First-principles data

Within HSE12, orthorhombic BaMg5Ga2 (#71) is found to have a calculated band gap of 0.0 eV.
a (10-10)-oriented hexagonal strontium nickelate surface (#186) (13.9 Å thick film) was studied in DFT-HSE06, where its calculated band gap equals 3.2 eV.
Within DFT-r2SCAN, a (100)-oriented slab of CaCo2Si2 (with a thickness of about 10 Å) is found to have a calculated band gap of 0.0 eV.
Within DFT-HSE06, the (10-10) surface of Mg3IrCu2 (P-3m1) (3.8 Å film) is found to have a calculated band gap of 0.0 eV.